monoclinic CuGaAlO2(PO4) in Cc | HSE06 hybrid DFT | energy of formation -2.2 eV/atom